DFT results

DFT (LDA) gives a sheet of Ni5SiSe2 a work function of 4.60 eV.